Relaxed structures from a DFT study of IrF adsorbed on Si-terminated IrSi(011) (axes b < a < c) precovered with 10.2 F per nm²

They can include metastable forms and reference structures, such as a clean host or a free molecule. Learned potentials proposed many of the starting structures, and made any amorphous part.

A slab (F17Ir49Si48), relaxed in rev-vdW-DF2 with the first 48 atoms held:
114
Lattice="13.176 0 0 -5.5698 11.9409 0 0 0 22.5" pbc="T T F"
Si 6.923 2.416 6
Si -0.296 2.818 6
Si 2.237 5.401 6
Si 8.194 5.803 6
Si -2.449 8.386 6
Si 3.507 8.788 6
Si 6.04 11.371 6
Si -1.179 11.774 6
Ir 0.398 0.6 6.788
Ir 4.62 2.107 6.788
Ir 8.888 3.585 6.788
Ir -0.066 5.092 6.788
Ir 4.201 6.571 6.788
Ir 8.423 8.078 6.788
Ir -0.485 9.556 6.788
Ir 3.737 11.063 6.788
Ir 6.696 0.194 7.05
Ir 10.963 1.672 7.05
Ir 2.009 3.179 7.05
Ir 6.277 4.657 7.05
Ir -2.677 6.164 7.05
Ir 1.59 7.643 7.05
Ir 5.812 9.15 7.05
Ir -3.096 10.628 7.05
Si 2.703 0.961 7.837
Si 8.66 1.364 7.837
Si 11.193 3.947 7.837
Si 3.973 4.349 7.837
Si 6.506 6.932 7.837
Si -0.713 7.334 7.837
Si 1.82 9.917 7.837
Si 7.777 10.319 7.837
Si 12.434 0.724 8.916
Si 5.215 1.126 8.916
Si 7.747 3.709 8.916
Si 0.528 4.111 8.916
Si 3.061 6.694 8.916
Si 9.018 7.096 8.916
Si -1.625 9.68 8.916
Si 4.331 10.082 8.916
Ir 10.131 0.415 9.704
Ir 1.222 1.894 9.704
Ir 5.444 3.401 9.704
Ir 9.712 4.879 9.704
Ir 0.758 6.386 9.704
Ir 5.025 7.864 9.704
Ir -3.929 9.371 9.704
Ir 0.339 10.849 9.704
Ir 7.095 5.871 9.807
Ir 7.476 1.497 9.885
Ir -1.367 2.964 9.902
Ir 2.826 4.484 9.901
Ir 2.45 8.907 9.864
Ir -2.259 11.897 9.879
Ir -1.889 7.452 9.963
Ir 6.6 10.443 9.975
Si 9.499 2.64 10.518
Si 3.52 2.25 10.613
Si 0.176 8.646 10.616
Si -1.23 5.269 10.711
Si 4.867 5.595 10.696
Si 7.299 8.277 10.657
Si 2.555 11.236 10.687
Si -4.535 11.609 10.719
Si 0.026 1.921 11.756
Si 1.379 5.253 11.786
Si -3.438 8.083 11.887
Si 5.245 11.115 11.931
Ir 10.875 1.631 12.252
Ir 7.737 6.654 12.285
Ir 5.378 8.297 12.296
Ir 2.087 3.051 12.415
Ir 1.484 7.564 12.434
Ir 4.619 1.499 12.512
Ir 8.441 3.087 12.523
Ir 10.269 5.726 12.504
Ir -1.073 8.955 12.524
Ir -3.383 10.356 12.502
Ir -0.603 4.051 12.597
Ir 6.077 4.279 12.586
Ir 3.284 9.905 12.551
Ir 1.105 11.697 12.635
Ir 3.641 5.744 12.654
Ir 7.518 11.817 12.741
Si -1.413 11.269 13.451
Si 6.711 1.944 13.567
Si 4.066 3.521 13.69
Si 10.478 3.533 13.67
Si 5.801 6.398 13.658
Si 3.452 7.854 13.735
Si 0.875 9.542 13.65
Si 8.301 4.997 13.816
Si -1.372 6.956 13.828
Si 1.204 1.529 14.072
Ir 0.565 5.736 14.054
Si 2.931 11.515 14.165
F 9.674 0.698 14.348
Si -4.36 9.811 14.558
F 7.237 10.294 14.651
F 8.631 8.231 14.794
F -1.203 11.233 15.043
F 2.266 0.951 15.118
F 0.123 2.217 15.054
F 6.734 2.017 15.173
F 5.899 6.558 15.242
F 0.906 9.348 15.233
F 10.585 3.403 15.256
F 4.046 3.556 15.284
F -1.89 7.413 15.278
F 3.442 7.907 15.327
F 8.232 5.022 15.403
F 2.655 11.219 15.699
F 1.069 5.635 15.865
F -3.73 10.337 15.911

A slab (F17Ir49Si48), relaxed in rev-vdW-DF2 with the first 48 atoms held:
114
Lattice="13.176 0 0 -5.5698 11.9409 0 0 0 22.5" pbc="T T F"
Si 6.923 2.416 6
Si -0.296 2.818 6
Si 2.237 5.401 6
Si 8.194 5.803 6
Si -2.449 8.386 6
Si 3.507 8.788 6
Si 6.04 11.371 6
Si -1.179 11.774 6
Ir 0.398 0.6 6.788
Ir 4.62 2.107 6.788
Ir 8.888 3.585 6.788
Ir -0.066 5.092 6.788
Ir 4.201 6.571 6.788
Ir 8.423 8.078 6.788
Ir -0.485 9.556 6.788
Ir 3.737 11.063 6.788
Ir 6.696 0.194 7.05
Ir 10.963 1.672 7.05
Ir 2.009 3.179 7.05
Ir 6.277 4.657 7.05
Ir -2.677 6.164 7.05
Ir 1.59 7.643 7.05
Ir 5.812 9.15 7.05
Ir -3.096 10.628 7.05
Si 2.703 0.961 7.837
Si 8.66 1.364 7.837
Si 11.193 3.947 7.837
Si 3.973 4.349 7.837
Si 6.506 6.932 7.837
Si -0.713 7.334 7.837
Si 1.82 9.917 7.837
Si 7.777 10.319 7.837
Si 12.434 0.724 8.916
Si 5.215 1.126 8.916
Si 7.747 3.709 8.916
Si 0.528 4.111 8.916
Si 3.061 6.694 8.916
Si 9.018 7.096 8.916
Si -1.625 9.68 8.916
Si 4.331 10.082 8.916
Ir 10.131 0.415 9.704
Ir 1.222 1.894 9.704
Ir 5.444 3.401 9.704
Ir 9.712 4.879 9.704
Ir 0.758 6.386 9.704
Ir 5.025 7.864 9.704
Ir -3.929 9.371 9.704
Ir 0.339 10.849 9.704
Ir 7.458 1.458 9.844
Ir -1.372 2.964 9.931
Ir 2.816 4.474 9.902
Ir 7.104 5.906 9.938
Ir 2.463 8.916 9.871
Ir -2.255 11.898 9.886
Ir -1.864 7.476 9.954
Ir 6.597 10.431 9.983
Si 9.52 2.649 10.494
Si 3.531 2.246 10.63
Si 0.206 8.635 10.595
Si -1.18 5.271 10.683
Si 4.818 5.624 10.658
Si 7.291 8.264 10.726
Si 2.531 11.229 10.726
Si -4.539 11.609 10.721
Si -0.064 1.909 11.744
Si 8.384 4.68 11.827
Si 1.322 5.263 11.824
Si -3.345 8.23 11.881
Si 5.22 11.176 11.905
Ir 10.736 1.641 12.279
Ir 8.149 2.384 12.334
Ir 5.314 8.273 12.339
Ir 1.989 3.042 12.392
Ir -2.753 5.939 12.379
Ir 5.996 4.177 12.471
Ir 7.836 6.889 12.491
Ir 1.493 7.59 12.473
Ir -0.991 9.12 12.507
Ir -0.692 4.035 12.626
Ir 3.629 5.753 12.646
Ir 3.267 9.971 12.616
Ir -3.382 10.441 12.576
Ir 4.387 1.431 12.653
Ir 7.471 11.815 12.722
Ir 1.107 11.889 12.694
Si 5.819 6.276 13.624
Si 0.98 9.655 13.644
Si -1.441 11.243 13.621
Si 3.906 3.56 13.702
Si 6.278 2.157 13.784
Si -1.318 7.208 13.845
Si 3.449 7.861 13.778
Si 1.098 1.532 14.07
Si 10.589 4.421 14.124
Ir 0.484 5.797 14.069
Si 2.98 11.699 14.146
F 9.824 0.82 14.315
Si -4.457 9.8 14.537
F 9.338 3.483 14.564
F 8.435 8.186 14.623
F 7.168 10.326 14.705
F -0.004 2.234 15.03
F 2.109 0.941 15.167
F 5.948 6.357 15.215
F 0.986 9.483 15.233
F -1.237 11.205 15.207
F 3.885 3.66 15.296
F -1.891 7.681 15.269
F 6.505 2.204 15.363
F 3.472 7.883 15.371
F -2.012 4.754 15.581
F 2.686 11.517 15.696
F 1.051 5.788 15.867
F -3.798 10.125 15.938

A slab (F16Ir48Si48), relaxed in rev-vdW-DF2 with the first 48 atoms held:
112
Lattice="13.176 0 0 -5.5698 11.9409 0 0 0 22.5" pbc="T T F"
Si 6.923 2.416 6
Si -0.296 2.818 6
Si 2.237 5.401 6
Si 8.194 5.803 6
Si -2.449 8.386 6
Si 3.507 8.788 6
Si 6.04 11.371 6
Si -1.179 11.774 6
Ir 0.398 0.6 6.788
Ir 4.62 2.107 6.788
Ir 8.888 3.585 6.788
Ir -0.066 5.092 6.788
Ir 4.201 6.571 6.788
Ir 8.423 8.078 6.788
Ir -0.485 9.556 6.788
Ir 3.737 11.063 6.788
Ir 6.696 0.194 7.05
Ir 10.963 1.672 7.05
Ir 2.009 3.179 7.05
Ir 6.277 4.657 7.05
Ir -2.677 6.164 7.05
Ir 1.59 7.643 7.05
Ir 5.812 9.15 7.05
Ir -3.096 10.628 7.05
Si 2.703 0.961 7.837
Si 8.66 1.364 7.837
Si 11.193 3.947 7.837
Si 3.973 4.349 7.837
Si 6.506 6.932 7.837
Si -0.713 7.334 7.837
Si 1.82 9.917 7.837
Si 7.777 10.319 7.837
Si 12.434 0.724 8.916
Si 5.215 1.126 8.916
Si 7.747 3.709 8.916
Si 0.528 4.111 8.916
Si 3.061 6.694 8.916
Si 9.018 7.096 8.916
Si -1.625 9.68 8.916
Si 4.331 10.082 8.916
Ir 10.131 0.415 9.704
Ir 1.222 1.894 9.704
Ir 5.444 3.401 9.704
Ir 9.712 4.879 9.704
Ir 0.758 6.386 9.704
Ir 5.025 7.864 9.704
Ir -3.929 9.371 9.704
Ir 0.339 10.849 9.704
Ir 7.469 1.476 9.84
Ir 11.77 2.933 9.834
Ir 7.117 5.881 9.812
Ir 2.452 8.919 9.844
Ir 2.829 4.505 9.89
Ir -1.868 7.436 9.941
Ir -2.247 11.911 9.854
Ir 6.629 10.447 10.04
Si 3.49 2.258 10.605
Si 9.439 2.605 10.614
Si 4.847 5.634 10.626
Si 0.147 8.663 10.616
Si -1.152 5.191 10.711
Si 7.318 8.2 10.748
Si 2.581 11.224 10.664
Si -4.522 11.627 10.709
Si 0.043 2.187 11.757
Si 1.435 5.388 11.877
Si -3.413 8.241 11.855
Si 5.296 11.276 11.948
Ir 10.95 1.849 12.305
Ir 8.702 3.982 12.303
Ir 5.424 8.401 12.333
Ir 4.816 1.753 12.416
Ir 2.16 3.186 12.426
Ir 6.139 4.46 12.389
Ir 7.919 6.576 12.407
Ir 1.559 7.66 12.416
Ir -3.212 10.503 12.384
Ir 6.801 0.002 12.555
Ir 3.719 5.891 12.642
Ir -2.623 6.042 12.575
Ir -1.022 8.885 12.568
Ir 3.35 10.053 12.614
Ir 13.11 0.059 12.744
Ir -0.467 4.302 12.77
Si 7.097 2.356 13.204
Si -1.244 11.449 13.325
Si -0.409 6.702 13.511
Si 0.949 9.723 13.549
Si 4.16 3.676 13.643
Si 10.537 3.784 13.709
Si 5.93 6.477 13.66
Si 3.481 7.969 13.781
Si 1.199 1.781 14.095
Si 2.955 11.736 14.156
F 9.663 0.967 14.285
Si -4.491 10.478 14.264
Si 9.169 6.647 14.404
F 7.432 9.478 14.502
F 7.194 2.359 14.823
F -1.143 11.426 14.932
F 2.286 1.217 15.122
F 0.127 2.48 15.085
F -0.291 6.696 15.112
F 0.964 9.603 15.144
F 4.251 3.698 15.235
F -3.558 7.994 15.155
F 10.481 3.61 15.287
F 5.961 6.514 15.255
F 3.505 7.997 15.375
F 8.758 5.686 15.6
F 2.691 11.486 15.699
F -4.035 10.768 15.752
